the gas-phase dissociative electron attachment e⁻ + ZnCl(OSiH3) → Zn(OSiH3) + Cl⁻ was studied in B2GP-PLYP-D3(BJ)//ωB97X-D3(BJ) (remark: not checked against measurements), where its thermochemical threshold at 0 K equals 0.88 eV.
the gas-phase dissociative electron attachment e⁻ + GaMe2(NH2) → GaMe(NH2) + CH3⁻ was studied in B2GP-PLYP-D3(BJ)//ωB97X-D3(BJ) (remark: not checked against measurements), where its thermochemical threshold at 0 K equals 3.28 eV.
the gas-phase dissociative electron attachment e⁻ + LiI → Li⁻ + I was studied in B2GP-PLYP-D3(BJ)//ωB97X-D3(BJ) (remark: not checked against measurements), where its thermochemical threshold at 0 K equals 3.02 eV.
e + Fe(CO)(NO)2 → NO + Fe(CO)(NO)+ + 2e (dissociative ionization, gas phase) was studied in B2GP-PLYP-D3(BJ)//ωB97X-D3(BJ) (remark: not checked against measurements; a ground state's spin is unsure), where its thermochemical threshold at 0 K equals 8.92 eV.
Within r2SCAN-D4//ωB97X-D3(BJ), the reaction GeH(SiH3)(g) + e⁻ → Ge(SiH3)⁺(g) + H(g) + 2e⁻ (remark: not checked against measurements) is found to have a thermochemical threshold at 0 K of 10.52 eV.
the gas-phase dissociative electron attachment e⁻ + SnF4(OMe2) → SnF3(OMe2) + F⁻ was studied in PBE0-D3(BJ)//ωB97X-D3(BJ) (remark: not checked against measurements), where its thermochemical threshold at 0 K equals 1.36 eV.
the dissociative (e,2e) reaction of gas-phase SbBr3 leading to neutral SbBr2 and the Br⁺ ion was studied in r2SCAN-D4//ωB97X-D3(BJ) (remark: not checked against measurements), where its thermochemical threshold at 0 K equals 14.61 eV.
Within ωB97M-V//ωB97X-D3(BJ), the gas-phase dissociative electron attachment e⁻ + SiMe(NEt2) → Si(NEt2) + CH3⁻ (remark: not checked against measurements) is found to have a thermochemical threshold at 0 K of 3.11 eV.
Within r2SCAN-D4//ωB97X-D3(BJ), the gas-phase dissociative ionization e⁻ + Ta(NtBu)(NMe2) → Ta(NMe2) + NtBu⁺ (rearranged) + 2 e⁻ (remark: not checked against measurements) is found to have a thermochemical threshold at 0 K of 11.66 eV.
the gas-phase dissociative ionization e⁻ + PCl2(NHtBu) → PCl2⁺ + NHtBu + 2 e⁻ was studied in B2GP-PLYP-D3(BJ)//ωB97X-D3(BJ) (remark: not checked against measurements), where its thermochemical threshold at 0 K equals 11.89 eV.
the gas-phase dissociative electron attachment e⁻ + AlMe2F → AlMe2⁻ + F was studied in r2SCAN-D4//ωB97X-D3(BJ) (remark: not checked against measurements), where its thermochemical threshold at 0 K equals 6.07 eV.
Within B2GP-PLYP-D3(BJ)//ωB97X-D3(BJ), the gas-phase dissociative ionization e⁻ + Si(iBu)Cl3 → SiCl3 + iBu⁺ (rearranged) + 2 e⁻ (remark: not checked against measurements) is found to have a thermochemical threshold at 0 K of 10.30 eV.